We ran HSE06 hybrid DFT on Ta substituting for Ca (4-fold site) in Ca5Pd2 (P-1) (1 in 20) and found that its substitutional energy is 2.6 eV.

We ran r²SCAN+D3(BJ) on a Ga substitutional on Cd (Ga$_{Cd}$) (site 1 of 2) in MgCd$_2$Sn$_3$O$_6$ (P1) (1 in 4) and found that its substitutional energy is 0.5 eV.

When a Te substitutional on Se (Te$_{Se}$) (site 1 of 3) in CdHg$_3$Se$_4$ (Pmn2$_1$) (1 in 16) is calculated with vdW-DF2 (remark: doubtful: it includes the strain energy of another functional's geometry), the substitutional energy is 0.2 eV.

When a Ga substitutional on Cd (Ga$_{Cd}$) in MgCdSi$_2$P$_4$ (I$\bar{4}$) (1 in 4) is calculated with DFT (PBEsol), the substitutional energy is 0.5 eV.

When an Au substitutional on Al (Au$_{Al}$) in Ti$_3$AlC$_2$ (P6$_3$/mmc) (1 in 8) is calculated with DFT (PBEsol), the substitutional energy is 0.2 eV.

When a vanadium substitutional on Rh in L12 TaRh$_3$ (1 in 24) is calculated with r2SCAN meta-GGA, the substitutional energy is 0.6 eV.

We ran PET-OMat-S (machine-learned potential) on an Ir substitutional on Fe (Ir$_{Fe}$) (next to 2 Fe and 6 Si) in Fe$_2$Si (P$\bar{3}$m1) (1 in 24) and found that its substitutional energy is 0.0 eV.

We ran WC on a Ge substitutional on Al (Ge$_{Al}$) (9-fold site) in PdAl$_3$ (Pnma) (1 in 24) (remark: doubtful: it includes the strain energy of another functional's geometry) and found that its substitutional energy is 0.5 eV.

We ran HSE06 hybrid DFT on a S substitutional on O (S$_{O}$) in Rb$_2$PdN$_2$O$_4$Cl$_2$ (Cmce) (1 in 16) and found that its substitutional energy is 1.9 eV.

We ran SOGGA on a Hf substitutional on Sc (Hf$_{Sc}$) (next to 7 Cu, 6 Sc and 1 Zn) in Sc$_6$Cu$_5$Zn (Cmmm) (1 in 18) (remark: doubtful: it includes the strain energy of another functional's geometry) and found that its substitutional energy is 0.4 eV.

We ran HSE06 hybrid DFT on a Ga substitutional on Be (Ga$_{Be}$) in NaLiBe$_2$P$_2$ (P$\bar{3}$m1) (1 in 8) (remark: doubtful: it includes the strain energy of another functional's geometry) and found that its substitutional energy is 1.4 eV.

We ran rVV10 on a Ca substitutional on Np (Ca$_{Np}$) in NpSn$_3$ (P4/mmm) (1 in 8) and found that its substitutional energy is -0.5 eV.

We ran BEEF-vdW on a Ga substitutional on Al (Ga$_{Al}$) in Sc$_3$AlO (Pm$\bar{3}$m) (1 in 8) (remark: doubtful: it includes the strain energy of another functional's geometry) and found that its substitutional energy is -0.3 eV.

When a Ge substitutional on Al (Ge$_{Al}$) in γ-TiAl (P4/mmm) (1 in 16) is calculated with DFT (PBEsol), the substitutional energy is -0.5 eV.

When a Zn substitutional on Al (Zn$_{Al}$) (8-fold site) in HfNi$_4$Al$_3$ (R$\bar{3}$m) (1 in 12) is calculated with DFT (PBEsol), the substitutional energy is 0.8 eV.

When P substituting for N (site 2 of 2) in Zr8Al4CN3 (P-3m1) (1 in 9) is calculated with SevenNet-0 (machine-learned potential), the substitutional energy is 1.7 eV.

We ran DFT-LDA on In substituting for Mg (site 1 of 3) in Mg5ZnGa6 (Immm) (1 in 15) (remark: doubtful: it includes the strain energy of another functional's geometry) and found that its substitutional energy is 0.4 eV.

We ran mBEEF on a C substitutional on O (C$_{O}$) in beta-PbO$_2$ (P4$_2$/mnm) (1 in 16) (remark: doubtful: it includes the strain energy of another functional's geometry) and found that its substitutional energy is 6.7 eV.

We ran r2SCAN meta-GGA on C substituting for As (site 6 of 6) in InAl2As3 (P1) (1 in 12) and found that its substitutional energy is 2.8 eV.

When Ni substituting for Pt in Mg2PtPd (Cmmm) (1 in 8) is calculated with PET-OMat-S (machine-learned potential), the substitutional energy is 1.5 eV.

When a Ni substitutional on P (Ni$_{P}$) (site 3 of 4) in beta-ZnP$_2$ (1 in 16) is calculated with DFT (PBEsol), the substitutional energy is 2.2 eV.

We ran MACE-MPA-0+D3(BJ) (machine-learned potential) on a Sb substitutional on P (Sb$_{P}$) in Ga$_4$Al$_2$PAs$_5$ (R3) (1 in 4) and found that its substitutional energy is 0.8 eV.

When a Lu substitutional on Y (Lu$_{Y}$) in MgYAg$_6$ (C2/m) (1 in 4) is calculated with r²SCAN+SOC (remark: doubtful: it includes the strain energy of another functional's geometry), the substitutional energy is 0.0 eV.

We ran r2SCAN meta-GGA on a Sn substitutional on Si (Sn$_{Si}$) in LaMn$_2$BSi$_2$ (P4/mmm) (1 in 8) (remark: doubtful) and found that its substitutional energy is 0.9 eV.